Calculated properties

With GGA-PBEsol, we obtain for BaTe3 (space group No. 113) an enthalpy of formation of -0.92 eV per atom.
With GGA-PBEsol, we obtain for Sr4AgAu3P2Sb2 (space group No. 44) an enthalpy of formation of -0.84 eV per atom.
Calculations on HfPtCuSi2 (space group No. 119) with HSE yield an enthalpy of formation of -0.74 eV per atom.
With GGA-PBEsol, we obtain for CdPbSb2 (space group No. 122) an enthalpy of formation of 0.12 eV per atom.
With PET-OMat-S (machine-learned potential), we obtain for SrPd2P4 (space group No. 139) an enthalpy of formation of -0.62 eV per atom.
Calculations on CaLaRh2 (space group No. 123) with GGA-PBEsol yield an enthalpy of formation of -0.43 eV per atom.
With HSE, we obtain for ordered Mg0.25Zn0.75S0.5Se0.5 (space group No. 38) an enthalpy of formation of -1.03 eV per atom.
With HSE, we obtain for Sr2MgN6C6O6 (space group No. 148) an enthalpy of formation of -1.25 eV per atom.
Calculations on AgBi3O6 (space group P2/m) with LDA yield an enthalpy of formation of -0.98 eV per atom.
With HSE, we obtain for ordered Zr0.25Ti0.75N (space group No. 47) (remark: doubtful: it includes the strain energy of another functional's geometry) an enthalpy of formation of -1.79 eV per atom.
With SevenNet-l3i5 (machine-learned potential), we obtain for Mg2AsSbO6 (space group No. 148) an enthalpy of formation of -1.74 eV per atom.
Calculations on TaNbCo3Ni (space group No. 160) with HSE yield an enthalpy of formation of 0.24 eV per atom.
Calculations on BaLa2Ga3 (space group No. 123) with MACE-MPA-0 (machine-learned potential) yield an enthalpy of formation of -0.48 eV per atom.
With GGA-PBEsol, we obtain for PtGaAgZn (space group P4mm) an enthalpy of formation of -0.15 eV per atom.
With PET-OMAD-S+D3(BJ) (machine-learned potential), we obtain for Rb2NaInI4 (space group No. 10) an enthalpy of formation of -1.41 eV per atom.
Calculations on HfNbN2 (space group P63/mmc) with optPBE-vdW yield an enthalpy of formation of -1.48 eV per atom.
Calculations on RbCdP (space group No. 187) with rSCAN yield an enthalpy of formation of -0.43 eV per atom.
With rev-vdW-DF2, we obtain for Ti3S3SeTe2 (space group No. 157) an enthalpy of formation of -1.23 eV per atom.
Calculations on Ba2RuZnN (space group No. 123) with MS0 yield an enthalpy of formation of -0.23 eV per atom.
With vdW-DF-cx, we obtain for SrN3I (space group P21/m) an enthalpy of formation of -1.05 eV per atom.
Calculations on NaCa2SbO (space group No. 123) with r²SCAN yield an enthalpy of formation of -1.86 eV per atom.
With AM05, we obtain for Ra3Sr2CaSe3Te3 (space group No. 8) an enthalpy of formation of -1.77 eV per atom.
With rMS-RPBEl, we obtain for NbMoAgAl5 (space group No. 25) an enthalpy of formation of -0.28 eV per atom.
Calculations on YAuP2 (space group No. 119) with r2SCAN+rVV10 yield an enthalpy of formation of -0.83 eV per atom.